{"compound": "wurtzite GaN", "space_group": "P63mc", "system": "vacancy of Ga, charge -1, spin 1, about Cs symmetry, nucleus: N with 3 Ga at 1.92 to 1.93 Å, with the most spin, mean of 2 alike", "method": "r2SCAN on HSE06 geometries", "remark": "in a test radical the isotropic part was over 25% off the all-electron value", "isotropic ¹⁴N hyperfine coupling a [MHz]": 29.7, "axial ¹⁴N hyperfine coupling b (A∥ = a + 2b) [MHz]": 18.0}
{"compound": "sinoite (Si2N2O)", "system": "F_{O}–H_{i} pair, charge -1, spin 1/2, about Cs symmetry, nucleus: N with 3 Si at 1.71 to 1.81 Å, 1.81 Å from the atom with the most spin, mean of 2 alike", "method": "HSE06", "remark": "this charge is never the stable one", "isotropic ¹⁴N hyperfine coupling a [MHz]": 5.24, "axial ¹⁴N hyperfine coupling b (A∥ = a + 2b) [MHz]": 1.11, "quadrupole coupling eQVzz/h of ¹⁴N [MHz]": -2.35, "field-gradient asymmetry η": 0.17, "net spin on the atom (in its Voronoi cell) [electrons]": 0.027, "net s spin on the atom (in its PAW sphere) [electrons]": 0.002}
{"compound": "β-Si3N4", "space_group": "P63/m", "system": "V_{N} center, charge +2, spin 1/2, on the N site with 3 Si at a mean 1.73 Å, about Cs symmetry, nucleus: N with 3 Si at 1.68 to 1.76 Å, 4.71 Å from the atom with the most spin", "method": "HSE06", "remark": "this charge is never the stable one", "isotropic ¹⁴N hyperfine coupling a [MHz]": 12.0, "axial ¹⁴N hyperfine coupling b (A∥ = a + 2b) [MHz]": 2.05, "quadrupole coupling eQVzz/h of ¹⁴N [MHz]": -1.91, "field-gradient asymmetry η": 0.21, "net spin on the atom (in its Voronoi cell) [electrons]": 0.041, "net s spin on the atom (in its PAW sphere) [electrons]": 0.004}
{"compound": "wurtzite AlN", "system": "P_{Al} center, charge +1, spin 1/2, about Cs symmetry, nucleus: N with 1 P at 1.75 Å and 3 Al at 1.93 to 1.96 Å, 1.75 Å from the atom with the most spin", "method": "DD-PBE0 on HSE06 geometries", "remark": "this charge is never the stable one", "isotropic ¹⁴N hyperfine coupling a [MHz]": 49.5, "axial ¹⁴N hyperfine coupling b (A∥ = a + 2b) [MHz]": 3.20, "quadrupole coupling eQVzz/h of ¹⁴N [MHz]": 2.33, "net spin on the atom (in its Voronoi cell) [electrons]": 0.088}
{"compound": "BN", "space_group": "F-43m", "system": "C_{B} center, charge 0, spin 1/2, about C3v symmetry, nucleus: N with 4 B at 1.55 to 1.57 Å, 2.95 Å from the atom with the most spin, mean of 3 alike", "method": "PBEsol on HSE06 geometries", "remark": "this charge is never the stable one", "isotropic ¹⁴N hyperfine coupling a [MHz]": 6.01, "axial ¹⁴N hyperfine coupling b (A∥ = a + 2b) [MHz]": 0.14, "quadrupole coupling eQVzz/h of ¹⁴N [MHz]": 0.08, "net spin on the atom (in its Voronoi cell) [electrons]": 0.002}